Computed values

crystal  symmetry  case  method  remark  result
ordered PdGe₀.₂₅Si₀.₇₅  R3  -  MACE-MPA-0 (machine-learned potential)  without LO-TO splitting  highest phonon wavenumber at q = 0 (without LO–TO splitting) 230 cm-1
2H delafossite copper gallium oxide  -  +1.5% equibiaxial strain in (0001)  DFT-PBEsol  -  strain energy 4.372 meV/atom; average in-plane normal stress (+ tensile, − compressive) 4.220 GPa
Li₉NP₂  R3̄m  -  DFT-PBEsol  -  hole eff. mass (directional harmonic avg.) 0.930 m_0
rock-salt hafnium carbide  -  -3% equibiaxial strain in (001)  DFT-PBE  -  lowest Γ-point phonon frequency excluding acoustic modes (imaginary reported as negative) 374.8 cm-1
CGe₂Si  R3m  P = 8 GPa  DFT (LDA)  -  volume 14 Å^3/atom
AlAs₆In₇P₂  Pm  P = 6 GPa  DFT-PBE  -  electron band mass 0.03 m_0
ZrTi2N3  C2/m  Immm order  DFT-PBEsol  -  volume 10 Å^3/atom
CoNiPt₂Si₄  Pm  under uniaxial strain of -3% in the [001] direction, other dimensions fixed  DFT-PBEsol  -  mean distance to the closest neighbouring atom 2.281 Å; minimum first-shell distance around Co 2.232 Å; maximum distance from Co to its first-shell neighbors 2.396 Å